Compound	Case	Theory	Remark	Calculated Eg of the thin slab at the TS, surface states included [eV]
Ge(111) with a single hydrogen atom chemisorbed on each first-layer germanium atom	etch step Cl2(g) → Cl (on a further Ge) + Cl (on a further Ge), with the surface's Ge-Ge and Ge-Ge parted, and Ge-H formed (the first reaction of Cl2 near the Ge-Ge back bond of (*Ge)2GeCl2; once the site has reacted with 1 HCl), in-plane cell area of 1.25 nm²	HSE06-D3(BJ)//r2SCAN+rVV10	its electronic state is in doubt; its k-points omit Γ, so the gap may be too wide	0.25